Computed values

Cu2ZnTeO6 in C2/c, #15 / r2SCAN shifted to the HSE06 gap / refractive index at long wavelengths: 2.05 / electronic permittivity: 4.19 / refractive index at 589 nm: 2.16 / birefringence at long wavelengths: 0.179 / birefringence at 589 nm: 0.262 / Abbe number: 9.7
Pb3O4 in Pbam, #55 / r2SCAN shifted to the HSE06 gap / refractive index at long wavelengths: 2.38 / electronic permittivity: 5.68 / refractive index at 589 nm: 2.55 / birefringence at long wavelengths: 0.116 / birefringence at 589 nm: 0.122 / onset of direct absorption at 1 per μm: 2.59 eV [experimental value: Pb3O4 (phase not stated): refractive index = 2.42 (powder, at 589 nm, pigment); Pb3O4 (tetragonal, P42/mbc): size of the birefringence = 0.01 (at 589 nm)]
BaCaCoN2 in C2/m, #12 / r2SCAN shifted to the HSE06 gap / refractive index at long wavelengths: 2.71 / electronic permittivity: 7.36 / refractive index at 589 nm: 3.44 / birefringence at long wavelengths: 0.486 / birefringence at 589 nm: 0.940 / onset of direct absorption at 1 per μm: 1.62 eV
ZnGaAlTe4 in I-4, #82 / r2SCAN+rVV10 shifted to the HSE06 gap / refractive index at long wavelengths: 2.83 / electronic permittivity: 8.00 / refractive index at 589 nm: 3.17 / birefringence at long wavelengths: 0.008 / birefringence at 589 nm: 0.015 / onset of direct absorption at 1 per μm: 2.61 eV
ZnGa2TeSe3 in P1, #1 / r2SCAN+rVV10 shifted to the HSE06 gap / refractive index at long wavelengths: 2.70 / electronic permittivity: 7.32 / refractive index at 589 nm: 2.99 / birefringence at long wavelengths: 0.039 / birefringence at 589 nm: 0.100 / onset of direct absorption at 1 per μm: 2.37 eV
Na3Li3Mn2(CO3)2(PO4)2 in P1, #1 / r2SCAN+U shifted to the HSE06 gap / refractive index at long wavelengths: 1.59 / electronic permittivity: 2.53 / refractive index at 589 nm: 1.61 / birefringence at long wavelengths: 0.075 / birefringence at 589 nm: 0.079 / Abbe number: 64
KLiNbBr6 in C2/c / r2SCAN+rVV10 shifted to the HSE06 gap / refractive index at long wavelengths: 1.95 / electronic permittivity: 3.79 / refractive index at 589 nm: 1.93 / birefringence at long wavelengths: 0.037 / birefringence at 589 nm: 0.035 / onset of direct absorption at 1 per μm: 1.50 eV
Tl2NiInF6 in Fm-3m, #225 / r2SCAN+U shifted to the HSE06 gap / refractive index at long wavelengths: 2.10 / electronic permittivity: 4.42 / refractive index at 589 nm: 2.48 / onset of direct absorption at 1 per μm: 2.45 eV / computed onset above band gap: 1.47 eV / onset of direct absorption at 10 per μm: 2.47 eV
chlorapatite (Ca5(PO4)3Cl) in P6_3/m, #176 / r2SCAN shifted to the HSE06 gap / refractive index at long wavelengths: 1.69 / electronic permittivity: 2.85 / refractive index at 589 nm: 1.70 / birefringence at long wavelengths: 0.010 / birefringence at 589 nm: 0.010 / Abbe number: 68 [experimental value: refractive index = 1.6684 (chlorapatite, hexagonal, at 589 nm, in the basal plane, synthetic); Ca5(PO4)3Cl (chlorapatite): size of the birefringence = 0.001]
Rb3Ba2PuO6 in C2/m, #12 / r2SCAN shifted to the HSE06 gap / refractive index at long wavelengths: 1.83 / electronic permittivity: 3.34 / refractive index at 589 nm: 1.86 / birefringence at long wavelengths: 0.050 / birefringence at 589 nm: 0.055 / Abbe number: 34
Rb3Tl3CdF8 in R-3m, #166 / r2SCAN shifted to the HSE06 gap / refractive index at long wavelengths: 1.65 / electronic permittivity: 2.71 / refractive index at 589 nm: 1.68 / birefringence at long wavelengths: 0.003 / birefringence at 589 nm: 0.007 / Abbe number: 30
Na5I4Cl in I4/mmm, #139 / r2SCAN+rVV10 shifted to the HSE06 gap / refractive index at long wavelengths: 1.80 / electronic permittivity: 3.25 / refractive index at 589 nm: 1.85 / birefringence at long wavelengths: 0.003 / birefringence at 589 nm: 0.003 / Abbe number: 27